Computed values

| Formula | Space group | Method | Result |
|---|---|---|---|
| TaMoN$_{2}$ | P$\bar{3}$m1 | DFT-PBEsol | DOS near E$_{F}$ (about ±0.2 eV) 0.386 states/eV per atom |
| In2B3PSb4 | R3m | PET-OMat-S (machine-learned potential) | E$_{form}$ 0.3 eV atom⁻¹ |